Calculated properties

HSE06 run on UCa3N4 (space group I4/mmm) finished: V/N = 14.6 A^3/atom
r2SCANh run on Na4MgSi2Se6 (space group C2), neutral Se vacancy, Se-rich finished: formation energy = 2.82 eV
r²SCAN run on aluminate sodalite Al6Sr4O12Se (1 1 1) surface (remark: may be polar) finished: E_surf = 1.37 J/m^2
r²SCAN run on rutile HfO2 finished: net magnetization = 0.00 μB/atom
r²SCAN run on HgAuK (space group C2/m) finished: net magnetization = 0.00 μB/atom
a search for surface states (r2SCAN+rVV10) run on SnZnCuAgTe4 (space group I-4), face: (0 0 1) (remark: a narrow gap among heavy atoms, without spin-orbit coupling) finished: calculated total in-gap energy width of surface states = 0.00 eV, calculated extent of occupied surface states into the band gap = 0.00 eV, calculated in-gap extent of unoccupied surface states below the bulk CBM = 0.00 eV
GGA-PBEsol run on Ag6CaSi2 (space group P4/mmm) finished: G = 31 GPa, E-modulus = 84 GPa
LDA run on perovskite AlTi3N, compare: structure finished: volume in the local-density approximation = 13.29 A^3/atom, E_form calculated within the LDA = -1.129 eV/atom
r²SCAN run on Ni2CoTa (space group Amm2) finished: V/N = 11.9 A^3/atom
r2SCAN+rVV10 run on Pt3Ta (space group Pmmn) finished: G = 102 GPa, E-modulus = 274 GPa
r²SCAN run on MgCaSrTeO6 (space group Pc) finished: density = 5.15 g/cc, formation energy ΔEcp relative to the most competing phases = 14 meV per atom, cohesion energy = 5.03 eV/atom
GGA-PBEsol run on In2Mg3Ge3 (space group Pnma) finished: net magnetization = 0.00 μB/atom
the study of adsorption in HSE06+D4 (starting from r2SCAN's structures) run on Ti9C2N4 (10-12) surface (space group P-3c1) finished: H adsorption energy (HSE06+D4) = -1.34 eV, N adsorption energy (HSE06+D4) = -2.39 eV, E_ads(H) − E_ads(N) (HSE06+D4) = 1.06 eV
r2SCAN+rVV10 run on Zr5GeSb3 (space group P63/mcm) finished: V/N = 21.0 A^3/atom
r2SCAN+rVV10 run on BeCd3Se4 (space group I-42m) finished: density = 5.50 g/cc, formation energy ΔEcp relative to the most competing phases = 20 meV per atom, cohesion energy = 3.10 eV/atom
r²SCAN run on InPt7 (1 1 0) surface (space group Fm-3m) finished: E_surf = 1.69 J/m^2
r²SCAN run on SnBa3N (21-30) surface (space group P6_3/mmc) finished: work function = 2.33 eV
r²SCAN run on Ca3Zn2Sn3 (space group Cmcm) finished: net magnetization = 0.00 μB/atom
r²SCAN run on RhMg2 (space group I4/mmm) finished: net magnetization = 0.00 μB/atom
r²SCAN run on In2CdCu2Se5 (space group Cm) finished: V/N = 25.4 A^3/atom
r²SCAN run on TiNb2C2 (space group R-3m), (01-15) surface finished: work function = 4.27 eV
r2SCAN+rVV10 run on In2Mg2Te5 (0 0 1) surface (space group C2) finished: E_surf = 0.44 J/m^2
r²SCAN run on Cr2V2C3 (space group Cmcm), NSP calculation finished: density = 6.28 g/cc, cohesion energy = 5.83 eV/atom, electronic density of states at the Fermi level N(EF) = 0.626 per eV per atom
r²SCAN run on Co8Fe (space group I4/mmm), Sb at infinite dilution finished: antimony heat of solution = 0.89 eV, solution enthalpy ΔH_sol of Sb at the solid solubility limit = 1.08 eV, V(cell with one Sb solute) − V(pristine cell) = 7.8 Å^3